Simulation summary

Compound & Symmetry & Case & Theory & Result \\
\hline
Mg6TiS8 & Fm-3m & - & DFT-PBEsol & elastic stiffness constant C12 37.34 GPa; elastic stiffness constant C44 42.23 GPa; VRH Poisson's ratio 0.236; isotropic aggregate VP 6.824 km s⁻¹; transverse acoustic velocity vT in polycrystalline form 4.013 km s⁻¹; Debye temperature ΘD from the average sound velocity 503.6 K \\
PbCo2Fe & Fm-3m & - & DFT-r2SCAN & elastic stiffness constant C12 131.9 GPa; elastic stiffness constant C44 72.51 GPa; maximum atom-resolved spin moment 3.201 Bohr magnetons; VRH Poisson's ratio 0.338; isotropic aggregate VP 4.590 km s⁻¹; transverse acoustic velocity vT in polycrystalline form 2.274 km s⁻¹ \\
MgAu2Gd & Fm-3m & constrained to the GdAu2Li lattice & DFT-PBEsol & elastic stiffness constant C12 90.66 GPa; elastic stiffness constant C44 17.97 GPa; maximum atom-resolved spin moment 6.997 Bohr magnetons; VRH Poisson's ratio 0.413; isotropic aggregate VP 3.290 km s⁻¹; transverse acoustic velocity vT in polycrystalline form 1.263 km s⁻¹ \\
FePdS2 & P-6m2 & on the lattice of VPdS2 & DFT-r2SCAN & elastic stiffness constant C12 49.04 GPa; elastic stiffness constant C13 51.10 GPa; elastic stiffness constant C33 344.5 GPa; elastic stiffness constant C44 29.81 GPa; maximum atom-resolved spin moment 2.603 Bohr magnetons; VRH Poisson's ratio 0.294 \\